Simulation summary

a-Zr0.9Hf0.1O2/3C-SiC by dielectric-dependent PBE0 (remark: a learned potential made the glass; this method failed its lab check) -> computed insulator gap 5.577 eV
tetragonal Ba2OTe(001) with a hexagonal Dy(10-10) overlayer by r2SCAN+rVV10 (remark: this method failed a lab check: work of separation) -> work of separation 0.61 J/m²